Computed values

compound	symmetry	case	theory	remark	result
α-Al2O3	R-3c	F on O's site next to Mg on Al's site, charge -1, spin 1/2, about C1 symmetry	DD-PBE0 on HSE06 geometries	this charge is never the stable one	net spin on all the Al atoms 0.45 electrons; net spin on all the F atoms 0.17 electrons; net spin on all the Mg atoms 0.05 electrons; net spin on all the O atoms 0.33 electrons
AlN	-	Li<sub>Al</sub>–O<sub>N</sub> pair, charge +1, spin 1, about Cs symmetry	DD-PBE0 on HSE06 geometries	-	net spin on all the Al atoms 0.01 electrons; net spin on all the Li atoms 0.08 electrons; net spin on all the N atoms 1.91 electrons; net spin on all the O atoms 0.00 electrons